Calculated properties

ScInTe<sub>3</sub> (#36), two-dimensional structure, 2-layer slab | r2SCAN+rVV10 | m<sub>e</sub>*: 0.32 mₑ
CdI2-type SiS2 (P-3m1), sheet, 1 layer | LDA | m<sub>e</sub>*: 0.26 mₑ
TlLi₂AsSe₄ (I4̄2m) | PBEsol | m<sub>e</sub>*: 0.71 mₑ
Pt<sub>3</sub>NiO<sub>8</sub> (#166), two-dimensional structure, 1 monolayer | HSE06 | m<sub>e</sub>*: 3.09 mₑ
MgAl2Se4 (R-3m), sheet, 2 layers | HSE03+SOC | m<sub>e</sub>*: 0.17 mₑ
CsRbBr<sub>2</sub>F<sub>12</sub> (#166) | r2SCAN (remark: doubtful) | m<sub>e</sub>*: 3.16 mₑ
Cs<sub>4</sub>CdFeF<sub>8</sub> (#65) | PBEsol (remark: doubtful) | m<sub>e</sub>*: 0.57 mₑ
RbAuSeS2 (C2/c) | WC | m<sub>e</sub>*: 0.57 mₑ
BeZnS2 (Pmc21) | HSEsol | m<sub>e</sub>*: 0.41 mₑ
Cd<sub>4</sub>SiGeSe<sub>8</sub> (#38) | PBEsol | m<sub>e</sub>*: 0.17 mₑ
MgTiIrGa (#216) | GAM | m<sub>e</sub>*: 1.03 mₑ
LaAgMo<sub>2</sub>O<sub>8</sub> (#82) | PBEsol (remark: doubtful) | m<sub>e</sub>*: 1.54 mₑ
CuAl<sub>2</sub>Se<sub>3</sub>I (#8) | r2SCAN+D3(BJ)-ATM | m<sub>e</sub>*: 0.21 mₑ
AgNCO (#11), two-dimensional structure, 2-layer slab | r2SCAN+D3(BJ) | m<sub>e</sub>*: 1.28 mₑ
Cd<sub>4</sub>ZnHgS<sub>6</sub> (#8) | PBEsol | m<sub>e</sub>*: 0.10 mₑ
La<sub>2</sub>NiPtO<sub>6</sub> (#14) | PBEsol (remark: doubtful) | m<sub>e</sub>*: 3.40 mₑ
LiSr4Ta3O12 (Im-3m) | mBEEF | m<sub>e</sub>*: 0.78 mₑ
In6TeSe2S12 (I4/m) | PBEsol | m<sub>e</sub>*: 0.27 mₑ
LaSO (#64) | PBEsol | m<sub>e</sub>*: 0.63 mₑ
Cu<sub>3</sub>AgSi<sub>2</sub>S<sub>2</sub>Se<sub>4</sub> (#1) | r2SCAN | m<sub>e</sub>*: 0.18 mₑ
Zn<sub>8</sub>N<sub>4</sub>H<sub>3</sub>F (#21) | PBEsol | m<sub>e</sub>*: 0.25 mₑ
Hf2Ni2GaSb (I-42d) | r2SCAN | m<sub>e</sub>*: 0.57 mₑ
Cs<sub>2</sub>MgBr<sub>2</sub>Cl<sub>2</sub> (#139) | MS1 | m<sub>e</sub>*: 0.42 mₑ
InGaSSe (#156), two-dimensional structure, 1 monolayer | HSE06+D3 | m<sub>e</sub>*: 0.21 mₑ